We ran a dielectric-dependent hybrid with spin–orbit coupling on the junction between BiScO3 and Sr0.5Ca0.5Zr0.25Sn0.75O3 (substrate: KTaO3(001)) and found that its valence band discontinuity ΔEv (positive if higher in BiScO3) is 1.52 eV, its calculated band gap Eg of BiScO3 is 3.52 eV and its calculated band gap Eg of Sr0.5Ca0.5Zr0.25Sn0.75O3 is 5.60 eV.
When the junction between In0.0625Al0.9375N and Al0.75Ga0.25N (substrate: AlN(0001)) is calculated with HSE06 with spin–orbit coupling (remark: this method failed a lab check: barrier for holes), the valence band discontinuity ΔEv (positive if higher in In0.0625Al0.9375N) is 0.0689 eV.
When the junction between MgS and Ge (substrate: GaAs(110)) is calculated with HSE06 with spin–orbit coupling, the valence band discontinuity ΔEv (positive if higher in MgS) is -3.31 eV, the calculated band gap Eg of MgS is 4.53 eV and the calculated band gap Eg of Ge is 0.711 eV.
When Ge/CdS on ZnSe0.75Te0.25(110) is calculated with HSE06 with spin–orbit coupling, the valence band discontinuity ΔEv (positive if higher in Ge) is 1.91 eV, the calculated band gap Eg of Ge is 0.352 eV and the calculated band gap Eg of CdS is 2.08 eV. In the lab, the interface of Ge with CdS shows a valence band offset of 1.75 eV (Ge's edge is the higher, amorphous Ge on cleaved CdS, photoemission).
When Mg0.375Zn0.625O/Mg0.0625Zn0.9375O on Mg0.0625Zn0.9375O(0001) is calculated with HSE06 with spin–orbit coupling (remark: this method failed a lab check: barrier for holes), the valence band discontinuity ΔEv (positive if higher in Mg0.375Zn0.625O) is -0.275 eV.
When β-AlGaO3/β-Al0.5In0.25Ga1.25O3 on β-AlGaO3(010) is calculated with a dielectric-dependent hybrid with spin–orbit coupling (remark: this method failed a lab check: barrier for holes), the valence band discontinuity ΔEv (positive if higher in β-AlGaO3) is -0.185 eV.
When the junction between LaScO3 and PbZr0.25Ti0.75O3 (substrate: BiScO3(001)) is calculated with a dielectric-dependent hybrid with spin–orbit coupling, the valence band discontinuity ΔEv (positive if higher in LaScO3) is -1.01 eV, the calculated band gap Eg of LaScO3 is 6.18 eV and the calculated band gap Eg of PbZr0.25Ti0.75O3 is 2.49 eV.
We ran HSE06 with spin–orbit coupling on the junction between InAs0.8125P0.1875 and Cd0.3125Mg0.6875Se0.625Te0.375 (substrate: CdS0.75Te0.25(110)) and found that its valence band discontinuity ΔEv (positive if higher in InAs0.8125P0.1875) is 0.827 eV, its calculated band gap Eg of InAs0.8125P0.1875 is 0.496 eV and its calculated band gap Eg of Cd0.3125Mg0.6875Se0.625Te0.375 is 2.28 eV.
We ran HSE06 with spin–orbit coupling on the junction between ZnO and Mg0.375Cd0.25Zn0.375O (substrate: ZnO(0001)) (remark: this method failed a lab check: barrier for holes) and found that its valence band discontinuity ΔEv (positive if higher in ZnO) is 0.320 eV.
We ran a dielectric-dependent hybrid with spin–orbit coupling on the junction between KNbO3 and Ba0.5Pb0.5TiO3 (substrate: K0.5Na0.5TaO3(001)) and found that its valence band discontinuity ΔEv (positive if higher in KNbO3) is -0.854 eV, its calculated band gap Eg of KNbO3 is 2.96 eV and its calculated band gap Eg of Ba0.5Pb0.5TiO3 is 2.52 eV.
When the junction between Ge and GaAs0.3125P0.625Sb0.0625 (substrate: Ge(110)) is calculated with HSE06 with spin–orbit coupling, the valence band discontinuity ΔEv (positive if higher in Ge) is 0.649 eV, the calculated band gap Eg of Ge is 0.716 eV and the calculated band gap Eg of GaAs0.3125P0.625Sb0.0625 is 1.55 eV.
When the junction between GaAs and Zn0.4375Cd0.5625S (substrate: GaAs(110)) is calculated with HSE06 with spin–orbit coupling, the valence band discontinuity ΔEv (positive if higher in GaAs) is 1.52 eV, the calculated band gap Eg of GaAs is 1.30 eV and the calculated band gap Eg of Zn0.4375Cd0.5625S is 2.50 eV.